Calculated properties

Crystal; Symmetry; Method; Atomic volume [Å^3/atom]
Al2B3N5; Imm2; TM; 7.6
In3AlPAs3; R3m; HSE06; 26.3
K3InNb2O8; P-3m1; PBEsol; 16.5
W2IrCu; I4/mmm; HSE06; 14.3